Computed values

Within MN15-L, Ca2Ge (Fm-3m) (+1.5% biaxial strain in the (001) plane, other dimensions held) is found to have a calculated lowest direct band-gap energy E_dir of 0.620 eV.

Within PET-OMat-S (machine-learned potential), AcInSe2 (R-3m) is found to have a polycrystalline shear modulus in the Voigt-Reuss-Hill approximation of 16.00 GPa, a Young's modulus (Voigt–Reuss–Hill average) of 41.07 GPa, an elastic modulus C11 of 58.88 GPa, an elastic modulus C12 of 20.76 GPa, an elastic modulus C13 of 21.93 GPa and an elastic modulus C33 of 41.04 GPa.

HP3-silicon disulfide ((001) in-plane biaxial strain of -1.6%) was studied in PBE0-1/3, where its calculated bandgap equals 5.44 eV.

Within LDA, scheelite-type BaWO4 (I41/a) is found to have an average volume per atom of 15.8 A^3/atom.

Within AM05, SrNiCuGa (R3m) is found to have a formation energy per atom of -0.27 eV/atom.

Within r²SCAN, NiYScSiO6 (R3) is found to have an electron effective mass of 5.86 m_e.

Mg2HgZn5Te8 (P3m1) was studied in HSE06, where its formation energy per atom equals -0.67 eV/atom.

Within r²SCAN, RbNa2AgO2 (Pnnm) is found to have a formation energy per atom of -1.10 eV/atom.

Within LC-ωPBE, BaCaOTe (P6_3mc) (remark: without LO-TO splitting) is found to have a maximum zone-center phonon frequency (no LO-TO splitting) of 562 cm^-1.

Ca4Pt (Pm-3m) was studied in HSE06, where its average volume per atom equals 37.0 A^3/atom.

Within Stillinger-Weber (force field), Cd4ZnSTe4 (R3m) ((11-20) in-plane biaxial strain of -1%) is found to have a lowest zone-centre optic mode frequency (negative when imaginary) of 31.73 cm^-1.

AgSn3 (P4/mmm) was studied in r²SCAN, where its near-Fermi-level density of states (DOS, window half-width ≈ 0.2 eV) equals 0.466 states/eV per atom, its mean Fermi speed equals 10.17 10⁵ m/s, its elastic modulus C11 equals 79.26 GPa, its elastic modulus C12 equals 38.33 GPa, its elastic modulus C13 equals 58.84 GPa and its elastic modulus C33 equals 36.25 GPa.

Within PET-OMat-S (machine-learned potential), TiFeNiAl (F-43m) ((001) in-plane biaxial strain of +1.5%) is found to have a lowest zone-centre optic mode frequency (negative when imaginary) of 197.4 cm^-1.

Within r²SCAN, CdSiPAs (I2_12_12_1) is found to have an average volume per atom of 22.5 A^3/atom.

ScPb (Cmcm) was studied in HISS, where its average volume per atom equals 25.0 A^3/atom.

Within GGA-PBEsol, YPt3P (P4mm) ((001) in-plane biaxial strain of -2%) is found to have a lowest zone-centre optic mode frequency (negative when imaginary) of 82.63 cm^-1.